TiMoSSe3 (P3m1) (-3% biaxial strain in the (0001) plane) was studied in PBE+D3(BJ), where its strain along the (0001) plane normal equals 1.612 %.
Within PBEsol+SOC, cubic TaN is found to have a calculated band gap of 0.00 eV. Experimentally, it has a band gap of 0 eV (NaCl type, a metal, no gap).